Simulation summary

SevenNet-l3i5 (machine-learned potential) predicts that GdScO3 in Pnma (ε = +3% along [100], all other strain components zero) has an energy relative to the unstrained cell of 10.22 meV/atom and a uniaxial stress, positive in tension of 8.329 GPa.

r2SCAN-L predicts that Zr3In in Pmmm has a density of states within about 0.2 eV of the Fermi level of 1.240 states/eV per atom.

DFT (PBEsol) predicts that CrTiSi2C4 in P3m1 has a lowest optical phonon at the zone centre (negative if imaginary) of 83.07 cm⁻¹.

mBJ gives Sr2AgSb in R-3m an electron effective mass of 0.18 m_e.